DFT results

Formula	Space group	System	Method	Remark	Result
Y2Re4SiGeC2	Amm2	+2.4% biaxial strain in the (001) plane	SevenNet-0 (machine-learned potential)	-	ΔE vs. the undeformed cell 10.78 meV/atom; average in-plane stress (tensile positive) 4.535 GPa
Sn2GeSi	P3m1	+0.75% biaxial strain in the (0001) plane	PBEsol	-	ΔE vs. the undeformed cell 1.192 meV/atom; average in-plane stress (tensile positive) 0.944 GPa
orthorhombic NiGe	-	ε_[100] = -1.5%, uniaxial	PET-OMat-S (machine-learned potential)	-	ΔE vs. the undeformed cell 0.565 meV/atom; uniaxial stress (tension positive) -0.883 GPa
ordered Mg0.5Zn0.5WO4	#3	ε_[001] = +1%, uniaxial	PET-OMAD-S (machine-learned potential)	-	ΔE vs. the undeformed cell 0.695 meV/atom; uniaxial stress (tension positive) 2.000 GPa
Ir3Ni3GeSi2	#174	-2.25% equibiaxial strain in (0001), other strain components zero	PET-OMat-S (machine-learned potential)	-	ΔE vs. the undeformed cell 19.98 meV/atom; average in-plane stress (tensile positive) -11.89 GPa
Ti3NbN4	#166	(0001)-plane biaxial strain: +3%	PET-OMat-S (machine-learned potential)	-	ΔE vs. the undeformed cell 21.36 meV/atom; average in-plane stress (tensile positive) 11.39 GPa
Li2BaTa2O7	#139	ε_[110] = -1.5%, uniaxial	PBEsol	-	ΔE vs. the undeformed cell 2.181 meV/atom; uniaxial stress (tension positive) -3.764 GPa
8H-ZnS	-	+1% equibiaxial strain in (10-10), other strain components zero	PET-MAD-S 1.6 (machine-learned potential)	-	ΔE vs. the undeformed cell 2.130 meV/atom; average in-plane stress (tensile positive) 1.694 GPa
ordered Cd0.25Zn0.75Se0.5Te0.5	#6	(001)-plane biaxial strain: -1.2%	SevenNet-0 (machine-learned potential)	-	ΔE vs. the undeformed cell 1.743 meV/atom; average in-plane stress (tensile positive) -0.831 GPa
ordered Ge1.5Si1.5N4	#6	(100)-plane biaxial strain: +1.2%	PBE	doubtful	ΔE vs. the undeformed cell 3.299 meV/atom
TaWMo	#42	(001)-plane biaxial strain: -0.8%	EAM (force field)	-	ΔE vs. the undeformed cell 2.912 meV/atom; average in-plane stress (tensile positive) -3.610 GPa
TiNbO4	I-4m2	+1.2% biaxial strain in the (001) plane	MACE-MPA-0 (machine-learned potential)	-	ΔE vs. the undeformed cell 3.124 meV/atom; average in-plane stress (tensile positive) 3.265 GPa
MoC	#156	+3% equibiaxial strain in (0001), other strain components zero	PET-OMat-S (machine-learned potential)	-	ΔE vs. the undeformed cell 41.29 meV/atom; average in-plane stress (tensile positive) 17.13 GPa
KFe2BiAs	#107	(100)-plane biaxial strain: +2.25%	MACE-MPA-0 (machine-learned potential)	-	ΔE vs. the undeformed cell 0.807 meV/atom; average in-plane stress (tensile positive) 0.387 GPa
27R-SiC	R3m	+0.75% uniaxial strain along [1-100]	Tersoff (force field)	-	ΔE vs. the undeformed cell 0.813 meV/atom; uniaxial stress (tension positive) 3.356 GPa
awaruite (FeNi3)	-	ε_[001] = +1%, uniaxial	WC	doubtful: it includes the strain energy of another functional's geometry	ΔE vs. the undeformed cell 0.467 meV/atom
hexagonal GeO2	-	(0001)-plane biaxial strain: +1.2%	LDA	-	ΔE vs. the undeformed cell 0.580 meV/atom; average in-plane stress (tensile positive) 0.838 GPa
rocksalt MgO	-	ε_[110] = -1.5%, uniaxial	CHGNet 0.3.0 (machine-learned potential)	-	ΔE vs. the undeformed cell 1.367 meV/atom; uniaxial stress (tension positive) -3.166 GPa
A15 Mo3Pt	Pm-3n	+1% biaxial strain in the (111) plane	PET-MAD-S 1.6 (machine-learned potential)	-	ΔE vs. the undeformed cell 2.184 meV/atom; average in-plane stress (tensile positive) 2.322 GPa
LaPrCl6	#174	+2.4% equibiaxial strain in (0001), other strain components zero	PET-OMat-S (machine-learned potential)	-	ΔE vs. the undeformed cell 5.830 meV/atom; average in-plane stress (tensile positive) 1.287 GPa
PtNi3Ge2Si2	#6	(001)-plane biaxial strain: -1.5%	PET-OMat-S (machine-learned potential)	-	ΔE vs. the undeformed cell 4.343 meV/atom; average in-plane stress (tensile positive) -3.386 GPa
In3Sn2	#69	+2.4% equibiaxial strain in (001), other strain components zero	PBEsol	doubtful	ΔE vs. the undeformed cell 8.901 meV/atom
Na4SeSO8	#22	ε_[100] = -3.6%, uniaxial	r2SCAN	-	ΔE vs. the undeformed cell 3.943 meV/atom; uniaxial stress (tension positive) -2.672 GPa
Ti8CN7	#65	+3% equibiaxial strain in (001), other strain components zero	PET-OMat-S (machine-learned potential)	-	ΔE vs. the undeformed cell 32.29 meV/atom; average in-plane stress (tensile positive) 16.30 GPa
ordered Mg0.5Cd0.25Zn0.25O	#123	+3% equibiaxial strain in (001), other strain components zero	LDA	-	ΔE vs. the undeformed cell 20.30 meV/atom; average in-plane stress (tensile positive) 9.955 GPa
Y2CdP2Br2	R3m	-0.75% biaxial strain in the (0001) plane	r2SCAN	-	ΔE vs. the undeformed cell 1.048 meV/atom; average in-plane stress (tensile positive) -0.697 GPa
Ruddlesden–Popper LiLaTiO4	-	(001)-plane biaxial strain: -1.5%	PBE	-	ΔE vs. the undeformed cell 2.581 meV/atom; average in-plane stress (tensile positive) -2.190 GPa
ordered Mo0.25W0.75Se2	-	ultrathin sheet, biaxial in-plane strain ε = +3%	GFN1-xTB (tight binding)	-	ΔE vs. the undeformed cell 19.35 meV/atom; average in-plane stress (tensile positive) 3.106 N/m
ordered Si0.5Ge0.5	#156	(0001)-plane biaxial strain: +3.6%	Tersoff (force field)	-	ΔE vs. the undeformed cell 32.30 meV/atom; average in-plane stress (tensile positive) 6.391 GPa
tetragonal BaTiO3	#99	(100)-plane biaxial strain: -0.5%	r2SCAN	-	ΔE vs. the undeformed cell 0.458 meV/atom; average in-plane stress (tensile positive) -1.166 GPa
ZrMoC2	#123	+1.5% equibiaxial strain in (001), other strain components zero	PET-OMAD-S (machine-learned potential)	-	ΔE vs. the undeformed cell 9.960 meV/atom; average in-plane stress (tensile positive) 9.058 GPa
VNiCu	#44	ε_[001] = +3%, uniaxial	WC	doubtful: it includes the strain energy of another functional's geometry	ΔE vs. the undeformed cell 7.413 meV/atom